Computed values

Within r²SCAN, YAlF6 (R-3) is found to have a high-frequency dielectric constant ε∞ of 1.95, a lowest zone-center optical phonon frequency of 79 cm⁻¹ and a highest optical phonon frequency for q → 0 including the nonanalytic term of 713 cm⁻¹.
Within r²SCAN, Cs2NaGaF6 (Fm-3m) is found to have a high-frequency dielectric constant ε∞ of 2.27, a lowest zone-center optical phonon frequency of 84 cm⁻¹ and a highest optical phonon frequency for q → 0 including the nonanalytic term of 495 cm⁻¹.